{"compound": "Bi2STe2", "space_group": "No. 166", "method": "Boltzmann equation in r2SCAN+rVV10", "remark": "relaxed again to a volume 8% larger than its try's", "Wigner coherence term as a fraction of the total lattice thermal conductivity at room temperature (r2SCAN, Boltzmann transport) [%]": 5.24, "ratio of κL in the most conductive direction to that in the least conductive at room temperature (Boltzmann transport, r²SCAN)": 3.53, "smallest principal value of the lattice thermal conductivity tensor at room temperature from the Boltzmann transport equation with r²SCAN [W m-1 K-1]": 0.77, "average phonon linewidth-to-frequency ratio at room temperature from the Boltzmann transport equation with r2SCAN [%]": 2.86, "mean κ_lat at room temperature obtained by solving the phonon Boltzmann equation with r2SCAN force constants [W m-1 K-1]": 2.07}
{"compound": "FeLa2LiO6", "space_group": "No. 148", "method": "Boltzmann equation in r2SCAN", "Wigner coherence term as a fraction of the total lattice thermal conductivity at room temperature (r2SCAN, Boltzmann transport) [%]": 16.19, "average phonon linewidth-to-frequency ratio at room temperature from the Boltzmann transport equation with r2SCAN [%]": 3.71}
{"compound": "Ca3STe2", "space_group": "No. 15", "method": "Boltzmann equation in r2SCAN+rVV10", "Wigner coherence term as a fraction of the total lattice thermal conductivity at room temperature (r2SCAN, Boltzmann transport) [%]": 10.80, "ratio of κL in the most conductive direction to that in the least conductive at room temperature (Boltzmann transport, r²SCAN)": 1.22, "smallest principal value of the lattice thermal conductivity tensor at room temperature from the Boltzmann transport equation with r²SCAN [W m-1 K-1]": 2.07, "average phonon linewidth-to-frequency ratio at room temperature from the Boltzmann transport equation with r2SCAN [%]": 5.26, "mean phonon thermal conductivity κph at room temperature calculated using r2SCAN with van der Waals corrections [W m-1 K-1]": 2.22}
{"compound": "AgInMg2S4", "space_group": "No. 8", "method": "Boltzmann equation in r2SCAN", "Wigner coherence term as a fraction of the total lattice thermal conductivity at room temperature (r2SCAN, Boltzmann transport) [%]": 7.69, "ratio of κL in the most conductive direction to that in the least conductive at room temperature (Boltzmann transport, r²SCAN)": 2.23, "minimum over directions of the r2SCAN lattice thermal conductivity (LTC) at room temperature [W m-1 K-1]": 1.15, "average phonon linewidth-to-frequency ratio at room temperature from the Boltzmann transport equation with r2SCAN [%]": 3.10, "mean κ_lat at room temperature obtained by solving the phonon Boltzmann equation with r2SCAN force constants [W m-1 K-1]": 1.80}
{"compound": "lithium indium double molybdate", "space_group": "No. 15", "method": "Boltzmann equation in r2SCAN", "Wigner coherence term as a fraction of the total lattice thermal conductivity at room temperature (r2SCAN, Boltzmann transport) [%]": 12.99, "ratio of κL in the most conductive direction to that in the least conductive at room temperature (Boltzmann transport, r²SCAN)": 1.48, "smallest principal value of the lattice thermal conductivity tensor at room temperature from the Boltzmann transport equation with r²SCAN [W m-1 K-1]": 3.03, "average phonon linewidth-to-frequency ratio at room temperature from the Boltzmann transport equation with r2SCAN [%]": 2.53, "orientationally averaged κ_lat at room temperature from r2SCAN [W m-1 K-1]": 3.66}
{"compound": "lithium orthotellurate", "space_group": "No. 148", "method": "Boltzmann equation in r2SCAN", "Wigner coherence term as a fraction of the total lattice thermal conductivity at room temperature (r2SCAN, Boltzmann transport) [%]": 17.42, "ratio of κL in the most conductive direction to that in the least conductive at room temperature (Boltzmann transport, r²SCAN)": 1.20, "smallest principal value of the lattice thermal conductivity tensor at room temperature from the Boltzmann transport equation with r²SCAN [W m-1 K-1]": 3.54, "average phonon linewidth-to-frequency ratio at room temperature from the Boltzmann transport equation with r2SCAN [%]": 6.20, "orientationally averaged κ_lat at room temperature from r2SCAN [W m-1 K-1]": 4.01}
{"compound": "SnSr2", "space_group": "No. 62", "method": "Boltzmann equation in r2SCAN", "Wigner coherence term as a fraction of the total lattice thermal conductivity at room temperature (r2SCAN, Boltzmann transport) [%]": 12.00, "ratio of κL in the most conductive direction to that in the least conductive at room temperature (Boltzmann transport, r²SCAN)": 1.06, "smallest principal value of the lattice thermal conductivity tensor at room temperature from the Boltzmann transport equation with r²SCAN [W m-1 K-1]": 1.02, "average phonon linewidth-to-frequency ratio at room temperature from the Boltzmann transport equation with r2SCAN [%]": 2.00, "mean κ_lat at room temperature obtained by solving the phonon Boltzmann equation with r2SCAN force constants [W m-1 K-1]": 1.06}
{"compound": "Ca2N8Si5", "space_group": "No. 9", "method": "Boltzmann equation in r2SCAN", "Wigner coherence term as a fraction of the total lattice thermal conductivity at room temperature (r2SCAN, Boltzmann transport) [%]": 11.07, "ratio of κL in the most conductive direction to that in the least conductive at room temperature (Boltzmann transport, r²SCAN)": 1.69, "smallest principal value of the lattice thermal conductivity tensor at room temperature from the Boltzmann transport equation with r²SCAN [W m-1 K-1]": 4.45, "average phonon linewidth-to-frequency ratio at room temperature from the Boltzmann transport equation with r2SCAN [%]": 1.28, "orientationally averaged κ_lat at room temperature from r2SCAN [W m-1 K-1]": 6.25}
{"compound": "CaAl2Si2-type As2BaMg2", "method": "Boltzmann equation in r2SCAN", "Wigner coherence term as a fraction of the total lattice thermal conductivity at room temperature (r2SCAN, Boltzmann transport) [%]": 0.82, "ratio of κL in the most conductive direction to that in the least conductive at room temperature (Boltzmann transport, r²SCAN)": 1.31, "smallest principal value of the lattice thermal conductivity tensor at room temperature from the Boltzmann transport equation with r²SCAN [W m-1 K-1]": 5.11, "average phonon linewidth-to-frequency ratio at room temperature from the Boltzmann transport equation with r2SCAN [%]": 1.04, "orientationally averaged κ_lat at room temperature from r2SCAN [W m-1 K-1]": 6.15}
{"compound": "STeZr", "space_group": "No. 156", "method": "Boltzmann equation in r2SCAN+rVV10", "Wigner coherence term as a fraction of the total lattice thermal conductivity at room temperature (r2SCAN, Boltzmann transport) [%]": 0.00, "average phonon linewidth-to-frequency ratio at room temperature from the Boltzmann transport equation with r2SCAN [%]": 1.20}
{"compound": "Ca3Lu4O9", "space_group": "No. 146", "method": "Boltzmann equation in r2SCAN", "Wigner coherence term as a fraction of the total lattice thermal conductivity at room temperature (r2SCAN, Boltzmann transport) [%]": 13.71, "maximum-to-minimum directional phonon thermal conductivity ratio at room temperature from the r²SCAN functional": 1.18, "minimum over directions of the r2SCAN lattice thermal conductivity (LTC) at room temperature [W m-1 K-1]": 3.18, "mode-averaged phonon linewidth normalized by frequency at room temperature with the r2SCAN meta-GGA [%]": 3.3, "mean κ_lat at room temperature obtained by solving the phonon Boltzmann equation with r2SCAN force constants [W m-1 K-1]": 3.37}
{"compound": "hafnium disulfate", "space_group": "No. 62", "method": "Boltzmann equation in r2SCAN", "Wigner coherence term as a fraction of the total lattice thermal conductivity at room temperature (r2SCAN, Boltzmann transport) [%]": 40.61, "mode-averaged phonon linewidth normalized by frequency at room temperature with the r2SCAN meta-GGA [%]": 6.2}
{"compound": "Cu2S2SnTe", "space_group": "No. 44", "method": "Boltzmann equation in r2SCAN", "Wigner coherence term as a fraction of the total lattice thermal conductivity at room temperature (r2SCAN, Boltzmann transport) [%]": 1.69, "ratio of κL in the most conductive direction to that in the least conductive at room temperature (Boltzmann transport, r²SCAN)": 1.22, "smallest principal value of the lattice thermal conductivity tensor at room temperature from the Boltzmann transport equation with r²SCAN [W m-1 K-1]": 4.56, "mode-averaged phonon linewidth normalized by frequency at room temperature with the r2SCAN meta-GGA [%]": 2.9, "orientationally averaged κ_lat at room temperature from r2SCAN [W m-1 K-1]": 4.89}
{"compound": "Mg2HgCdTe4", "space_group": "I-42m", "method": "Boltzmann equation in r2SCAN+rVV10", "Wigner coherence term as a fraction of the total lattice thermal conductivity at room temperature (r2SCAN, Boltzmann transport) [%]": 5.00, "ratio of κL in the most conductive direction to that in the least conductive at room temperature (Boltzmann transport, r²SCAN)": 1.44, "smallest principal value of the lattice thermal conductivity tensor at room temperature from the Boltzmann transport equation with r²SCAN [W m-1 K-1]": 1.26, "average phonon linewidth-to-frequency ratio at room temperature from the Boltzmann transport equation with r2SCAN [%]": 2.40, "mean phonon thermal conductivity κph at room temperature calculated using r2SCAN with van der Waals corrections [W m-1 K-1]": 1.63}
{"compound": "Al6C3N2", "space_group": "No. 166", "method": "Boltzmann equation in r2SCAN", "Wigner coherence term as a fraction of the total lattice thermal conductivity at room temperature (r2SCAN, Boltzmann transport) [%]": 0.89, "mode-averaged phonon linewidth normalized by frequency at room temperature with the r2SCAN meta-GGA [%]": 0.7}
{"compound": "Er3GaS6", "space_group": "No. 36", "method": "Boltzmann equation in r2SCAN+rVV10", "Wigner coherence term as a fraction of the total lattice thermal conductivity at room temperature (r2SCAN, Boltzmann transport) [%]": 5.47, "ratio of κL in the most conductive direction to that in the least conductive at room temperature (Boltzmann transport, r²SCAN)": 1.42, "smallest principal value of the lattice thermal conductivity tensor at room temperature from the Boltzmann transport equation with r²SCAN [W m-1 K-1]": 3.02, "average phonon linewidth-to-frequency ratio at room temperature from the Boltzmann transport equation with r2SCAN [%]": 1.47, "mean phonon thermal conductivity κph at room temperature calculated using r2SCAN with van der Waals corrections [W m-1 K-1]": 3.84}